{"formula": "a bilayer of H-WSTe (S-W-Te from the bottom) in AbA AcA stacking", "case": "sites lettered from the bottom, anions in capitals", "xc": "rev-vdW-DF2", "remark": "not checked against measurements; rough, as the gap is nearly or fully closed; sensitive to the choice of valence shells", "ΔE relative to AbA BaB stacking [meV per unit cell]": 82.19, "van der Waals gap (distance between facing atomic planes) [Å]": 3.813}
{"formula": "GaN(10-10), starting from the clean surface, with 4.1 N per nm² each exchanged for 3 Br", "case": "reaction N(surface) + 3/2 Br2(g) → 3 Br(surface) + 1/2 N2(g), 0.99 nm² supercell", "xc": "RPBE//r2SCAN+rVV10", "remark": "not checked against measurements; a rebuilt layer, which a real surface needn't reach", "avg. reaction energy, zero to current coverage [eV]": -3.11}
{"formula": "wurtzite OZn", "sg": "P63mc", "case": "Sn–Mg complex (Sn_Zn–Mg_Zn), charge +1, spin 1/2, about Cs symmetry, nucleus: O with 1 Sn at 2.03 Å and 3 Zn at 2.04 Å, 2.03 Å from the atom with the most spin", "xc": "HSE06", "remark": "probably depends on the cell's size", "p contribution to the site's PAW-sphere spin magnetisation [electrons]": 0.044}
{"formula": "silicon (001)-2x1 passivated with hydrogen except at the sites involved", "case": "reaction Sb(CH3)3(g) → Sb(CH3)2* + CH3* (dissociative adsorption) at the two atoms of one dimer (bare Si and bare Si), cell area 2.36 nm²", "xc": "r2SCAN+rVV10", "equilibrium length of the product's newly created Sb-Si bond [Å]": 2.60, "equilibrium length of the product's newly created C-Si bond [Å]": 1.89}
{"formula": "HfO2 (Pca2₁) doped with Ti at 12.5% of the cation sublattice", "case": "uniform switching through the tetragonal structure, (001) film, ε_biax = +2%, one quasirandom Hf28Ti4O64 cell", "xc": "PBEsol", "remark": "not checked against measurements; the tetragonal structure is distorted", "end-point energy difference of the switching path (final minus initial) at fixed dopant arrangement [meV per formula unit]": 5.0, "½ΔP on switching, c-axis component [μC cm⁻²]": 41.6}
{"formula": "HfO4Zr", "sg": "Pc", "case": "Ta–N complex (Ta_Hf–N_O), polar orthorhombic phase, Hf and Zr in alternate (001) planes, charge +1, spin 1/2, on the O site with 2 Hf and 1 Zr at a mean 2.11 Å, about C1 symmetry, nucleus: Zr with 6 O at 2.03 to 2.26 Å and 1 N at 2.28 Å, 2.28 Å from the atom with the most spin", "xc": "PBEsol on HSE06 geometries", "remark": "this charge is never the stable one", "N↑ − N↓ in the atom's Voronoi cell [electrons]": -0.005}
{"formula": "bilayer of BiTeBr (Te-Bi-Br from the bottom) on BiTeBr (Br-Bi-Te from the bottom) in AcB AcB stacking", "case": "stacking order: bottom → top, anions: uppercase", "xc": "optB86b-vdW", "remark": "not checked against measurements", "valence band edge Ev relative to the vacuum above the top surface [eV]": -6.151, "conduction band minimum relative to the top vacuum level [eV]": -4.997}
{"formula": "gaseous GaCl(NEtMe)", "case": "name: chloro(ethylmethylamido)gallium", "xc": "binary-encounter-Bethe (BEB) theory on G0W0 levels//ωB97X-D3(BJ)", "remark": "not checked against measurements", "⟨σ_ion v⟩ for Maxwellian electrons at kT_e = 2 eV [m³/s]": 6e-16, "⟨σ_ion v⟩ for Maxwellian electrons at kT_e = 3 eV [m³/s]": 4.3e-15, "⟨σ_ion v⟩ for Maxwellian electrons at kT_e = 5 eV [m³/s]": 2.6e-14, "⟨σ_ion v⟩ for Maxwellian electrons at kT_e = 10 eV [m³/s]": 1.3e-13}
{"formula": "interstitial H in non-crystalline In-Nb oxide of metal ratio In:Nb = 5:1", "xc": "r2SCAN", "remark": "a learned potential made the glass; not checked against measurements; some of its traps are shallow in r2SCAN, and may ionise in a larger cell", "s.d. over sites of ΔE(hydride → OH next to two trapped electrons) for q = -1 [eV]": 0.34}
{"formula": "amorphous gallium-zinc oxide (1:5 Ga:Zn)", "case": "Zn atom (bonded to 4 O; 3.56 Å from the defect) at an O vacancy (charge +2; the missing O was bonded to 4 Zn; nearest metals Zn at 2.0 Å, Zn at 2.2 Å, Zn at 2.6 Å, Zn at 2.9 Å and Zn at 3.3 Å)", "xc": "HSE06 on r2SCAN geometries", "remark": "such values missed their lab check; a learned potential made the glass", "⁶⁷Zn quadrupolar coupling constant C_Q [MHz]": 22.8}
{"formula": "amorphous indium-gallium oxide (1:2 In:Ga)", "case": "O atom (neighbours Ga at 1.82 Å (which has 4 O), Ga at 1.83 Å (4 O), In at 2.55 Å (5 O); 2.4 Å from the defect) at interstitial H (charge -1; as H on metal; nearest metals Ga at 1.8 Å, In at 2.0 Å, In at 2.1 Å, Ga at 3.0 Å and Ga at 3.6 Å)", "xc": "HSE06 ΔSCF on r2SCAN geometries", "remark": "not checked against measurements; a learned potential made the glass; usually not the lowest form at this charge; without the cell's charged background, about 0.2 eV higher per unit of positive charge", "O 1s XPS binding energy shift vs. the mean over O atoms in the defect-free film [eV]": -0.48}
{"formula": "substrate-free HfO2 film 6 cation layers thick, cut parallel to the (001) plane of the monoclinic P21/c crystal", "case": "p(2×1), clean surfaces, 2 substitutional In at Hf sites with 1 O vacancy per 53 Å² cell, dopants in the surface cation layer", "xc": "one-shot HSE06 on r2SCAN+rVV10 orbitals and geometries", "remark": "not checked against measurements; the k-mesh can miss a band edge", "ionization potential (IP) at the face nearest the dopants [eV]": 8.10, "IE (face away from the dopants) [eV]": 8.17, "dopant-side electron affinity [eV]": 4.02, "electron affinity (EA) at the face farther from the dopants [eV]": 4.09, "theoretical band gap (counting any surface states) [eV]": 4.08}
{"formula": "second transition state in the aqueous cleavage of the Si-B bond of SiF3-BH3⁻ (a cluster model of boron-doped silicon) by OH⁻", "case": "3 further explicit waters, etchant at 1 mol/L, associative path; at this point: H transfer", "xc": "ωB97M-V/SMD//B3LYP-D4", "remark": "continuum solvation is poor at so high a charge", "Si(central)–B(leaving) Wiberg index": 0.62, "IAO charge on the central Si atom [e]": 1.80, "leaving-boron IAO charge [e]": -0.69}
{"formula": "bare C54-TiSi2(001)", "case": "surface Ti atom (bonded to 8 Si, and to N and Zr of the adsorbate; 0.2 Å above the adsorbate-free surface's top heavy atom) beside reacted ZrCp(NMe2)3 (split into C9H17N2Zr (on Si and Ti) and C2H6N (on Ti)), coverage 0.64 per nm²", "xc": "RPBE ΔSCF on r2SCAN+rVV10 geometries", "remark": "its lab check passed, but had no case like this; the thin slab distorts; the surface is metastable, as it has a lower form; other products may be lower", "Ti 2p3/2 binding energy shift relative to the substrate peak [eV]": 0.85}
{"formula": "Ru(acac)3 adsorbed on Ru(0001) precovered with 5.7 NH per nm²", "case": "1.59 nm² cell, acac: acetylacetonate", "xc": "RPBE//rev-vdW-DF2", "remark": "the same calculation in rev-vdW-DF2 missed its lab check on clean surfaces", "E_ads (negative if bound) [eV]": 2.50, "E_ads − E_ads(clean surface), positive if weaker [eV]": 1.45}
{"formula": "intermediate of the gas-phase ligand exchange Zr(N(CH3)2)4 + SiH2Cl2 → Zr(N(CH3)2)3Cl + SiH2ClN(CH3)2", "case": "in the singlet state, with the new bonds and those yet to be cleaved", "xc": "r2SCAN-D4//ωB97X-D3(BJ)", "remark": "not checked against measurements", "enthalpy relative to the separated reactants at 298 K [kJ mol⁻¹]": -52.3}
{"formula": "amorphous In-Ga oxide (In:Ga = 1:1)", "case": "In atom (bonded to 5 O; 3.71 Å from the defect) at interstitial H (charge -1; as a hydroxyl; nearest metals Ga at 2.4 Å, In at 2.7 Å, In at 2.8 Å, Ga at 3.0 Å and Ga at 3.1 Å)", "xc": "r2SCAN", "remark": "such values missed their lab check, which had only other elements; a learned potential made the glass; it may ionize in a larger cell; metals trap two of the electrons, and in HSE06 such forms are almost never as stable as charge +1", "C_Q(¹¹⁵In) [MHz]": 257, "EFG asymmetry parameter η": 0.14}
{"formula": "Ga2O3 (amorphous)", "case": "Ga atom (with a share of the trapped electrons; neighbours O at 1.89, 1.90 and 1.93 Å; nearest metal Ga at 2.52 Å; 4.05 Å from the defect) at an O vacancy holding one H (charge -1; as H on metal; the missing O was bonded to 3 Ga; nearest metals Ga at 2.0 Å, Ga at 2.0 Å, Ga at 2.6 Å, Ga at 2.7 Å and Ga at 3.0 Å)", "xc": "LAK on r2SCAN geometries", "remark": "such values missed their lab check; a learned potential made the glass; metals trap two of the electrons", "NQCC C_Q for Ga-71 [MHz]": -19.6, "EFG asymmetry parameter η": 0.54}
{"formula": "exchange reaction Si(OCH3)4(g) + GeH4(g) → SiH(OCH3)3(g) + GeH3OCH3(g)", "xc": "PW6B95-D3(BJ)//ωB97X-D3(BJ)", "remark": "not checked against measurements", "activation enthalpy ΔH‡ at 298 K for the singlet pathway from isolated reactants [kJ mol⁻¹]": 146.0}
{"formula": "amorphous phase of In-Ga-Zn-O with 10:1:1 cation stoichiometry", "case": "O atom (bonded to 3 In and 1 Zn; 2.99 Å from the defect) at interstitial H (charge -1; as a hydroxyl; nearest metals In at 2.6 Å, In at 2.6 Å, In at 2.8 Å, In at 2.9 Å and Zn at 2.9 Å)", "xc": "HSE06 on r2SCAN geometries", "remark": "such values missed their lab check; a learned potential made the glass; metals trap two of the electrons, and in HSE06 such forms are almost never as stable as charge +1; includes a lasting rearrangement of the glass", "¹⁷O quadrupole coupling constant (C_Q) [MHz]": -2.72}
{"formula": "perovskite-type BaZrO3 co-doped on the Ba sublattice with 1 La and 1 Li per 8 formula units", "case": "lowest-energy ordering sampled, stress-free Pm structure, pseudocubic axes labeled so that a ≤ b ≤ c", "xc": "PBEsol", "remark": "not checked against measurements; the cell is polar, so this may be a frozen ferroelectric's response; includes local shifts around the defects", "ionic contribution to the polarization based on formal charges [μC cm⁻²]": 7.8}
{"formula": "amorphous phase of In-Ga-Zn-O with 2:1:3 cation stoichiometry", "case": "O atom (bonded to 1 In, 1 Ga and 2 Zn; 2.81 Å from the defect) at an O vacancy (charge 0; the missing O was bonded to 2 In and 1 Zn; nearest metals Zn at 1.3 Å, In at 2.1 Å, In at 2.2 Å, Ga at 2.9 Å and Ga at 3.0 Å)", "xc": "HSE06 on r2SCAN geometries", "remark": "such values missed their lab check; a learned potential made the glass", "¹⁷O quadrupole coupling constant (C_Q) [MHz]": 2.25}
{"formula": "SiH4* on NiSi2(111) (Si-terminated) with 15.6 Ni per nm² pre-adsorbed", "case": "supercell area of 1.15 nm²", "xc": "optB88-vdW//rev-vdW-DF2", "remark": "the same calculation in rev-vdW-DF2 missed its lab check on clean surfaces", "E_ads (negative if bound) [eV]": -1.27}
{"formula": "ZrB2", "sg": "P6/mmm", "case": "Cr migration by the vacancy mechanism, on Zr's site, paired with a vacancy of Zr", "xc": "r2SCAN", "remark": "not checked against measurements; may not be converged with the cell's size", "solute–vacancy binding energy (positive = attractive) [eV]": 0.16}